Calculated properties

PET-OMat-S+D3(BJ) (machine-learned potential) predicts that ordered Cd$_{0.5}$Hg$_{0.5}$Cl$_{2}$ (C2/m, #12) has a bulk modulus of 21 GPa. DFT (r2SCAN) gives a Sn$_{Al}$ center (site 1 of 3) in NbWAl$_{6}$ (Cmmm, #65) (1/24 substitution) (remark: doubtful) a density of electronic states g(E) within roughly 0.4 eV on either side of the Fermi level of 0.353 states/eV per atom. DFT (PBEsol) gives BaSrPb$_{2}$O$_{6}$ (Imm2, #44) an average volume per atom of 15.2 Å3/atom. PET-MAD-S 1.6+D3(BJ) (machine-learned potential) predicts that rock-salt potassium fluoride(001) surface (10.8 Å thick film) has a surface energy of 0.34 J/m2.